- Sc5MgPd4 in P4/mmm: r²SCAN width of the photon-energy range with hyperbolic dispersion 0.00 eV, average interband ε₂ between 800 and 2500 nm 19
- Sc3Pd2Zn in P4/mmm: r²SCAN width of the photon-energy range with hyperbolic dispersion 0.00 eV, average interband ε₂ between 800 and 2500 nm 30
- MgRh2In2 in P4/mbm: r²SCAN width of the photon-energy range with hyperbolic dispersion 0.00 eV, average interband ε₂ between 800 and 2500 nm 21
- TaRhPd6 in I4/mmm: r²SCAN width of the photon-energy range with hyperbolic dispersion 0.00 eV, average interband ε₂ between 800 and 2500 nm 54
- Sr2Sn2Bi in P4/mbm: r2SCAN+rVV10 width of the photon-energy range with hyperbolic dispersion 0.00 eV, average interband ε₂ between 800 and 2500 nm 23
- ScCu4Zn2 in I4/mmm: r²SCAN width of the photon-energy range with hyperbolic dispersion 0.00 eV, average interband ε₂ between 800 and 2500 nm 39
- La7Co2Ga2 in Cmmm: r²SCAN width of the photon-energy range with hyperbolic dispersion 0.00 eV, average interband ε₂ between 800 and 2500 nm 34
- La2MnCuAs2O2 in P-4m2: r²SCAN width of the photon-energy range with hyperbolic dispersion 0.24 eV, average interband ε₂ between 800 and 2500 nm 2.8
- MoIr5 in Cmmm: r²SCAN width of the photon-energy range with hyperbolic dispersion 0.00 eV, average interband ε₂ between 800 and 2500 nm 89
- Sr2IrZn3Ge4 in P-4m2: r²SCAN width of the photon-energy range with hyperbolic dispersion 0.00 eV, average interband ε₂ between 800 and 2500 nm 33
- Hf4AuC2As in P-6m2: r²SCAN width of the photon-energy range with hyperbolic dispersion 0.05 eV, average interband ε₂ between 800 and 2500 nm 37
- EuPdPt in Imma: r²SCAN width of the photon-energy range with hyperbolic dispersion 0.00 eV, average interband ε₂ between 800 and 2500 nm 32
- Rh2CuZn in C2/m: r²SCAN width of the photon-energy range with hyperbolic dispersion 0.00 eV, average interband ε₂ between 800 and 2500 nm 48
- SmNiAs in P-6m2: r²SCAN width of the photon-energy range with hyperbolic dispersion 0.00 eV, average interband ε₂ between 800 and 2500 nm 15
- Mg6Au5In in Immm: r²SCAN width of the photon-energy range with hyperbolic dispersion 0.00 eV, average interband ε₂ between 800 and 2500 nm 44
- Ca4Zn2In in R-3m: r²SCAN width of the photon-energy range with hyperbolic dispersion 0.00 eV, average interband ε₂ between 800 and 2500 nm 40